Calculations on a Ni-on-Zr substitution in monoclinic ZrO₂ in P2₁/c (charge -2, spin 1, about C1 symmetry, nucleus: Zr with 7 O at 1.97 to 2.33 Å, 3.8 Å from the atom with the most spin) with r²SCAN on HSE06 geometries (remark: hardly checked against measurements for such a metal; the isotropic part lacks core polarization; in a test radical the isotropic part was over 25% off the all-electron value) yield a ⁹¹Zr dipolar hyperfine term T (A∥ = a_iso + 2T) of -0.49 MHz. With r²SCAN on HSE06 geometries, we obtain for an Y–F defect pair (Y(Zr)–F(O)) in ordered Hf₀.₅Zr₀.₅O₂ in Pc (polar orthorhombic phase, Hf and Zr in alternate (001) planes, charge -1, spin 1/2, on the O site with 1 Hf and 2 Zr at a mean 2.11 Å, about C1 symmetry, nucleus: Zr with 6 O at 2.11 to 2.40 Å and 1 F at 2.19 Å, with the most spin) (remark: hardly checked against measurements for such a metal; this charge is never the stable one; the orbital term is left out, and may be large; the isotropic part lacks core polarization; in a test radical the isotropic part was over 25% off the all-electron value) a ⁹¹Zr dipolar hyperfine term T (A∥ = a_iso + 2T) of -10.8 MHz.